First-principles data

| Formula | Space group | Functional | Shear elastic modulus [GPa] | Young's modulus (Y) [GPa] |
|---|---|---|---|---|
| PrFe2B2 | I4/mmm | r2SCAN+rVV10 | 74 | 189 |
| delafossite AgFeO2 | R-3m | r2SCAN+U | 41 | 112 |
| Cs2HgSiTe4 | I-42m | r2SCAN+rVV10 | 9 | 24 |
| Ca5Y3Se8 | R-3m | r²SCAN | 41 | 101 |